We ran PBE0 on Lu on Hf's site next to interstitial Cu in monoclinic HfO2 (space group P21/c) and found that its association energy (Lu(Hf)^-1 + Cu(i)^+3 ⇌ (Lu(Hf)–Cu(i))^+2, positive means attraction) is 0.88 eV, its association energy (Lu(Hf)^-1 + Cu(i)^+2 ⇌ (Lu(Hf)–Cu(i))^+1, positive means attraction) is 0.61 eV, its association energy (Lu(Hf)^-1 + Cu(i)^+1 ⇌ (Lu(Hf)–Cu(i))^0, positive means attraction) is 0.34 eV and its association energy (Lu(Hf)^-1 + Cu(i)^-1 ⇌ (Lu(Hf)–Cu(i))^-2, positive means attraction) is 0.00 eV.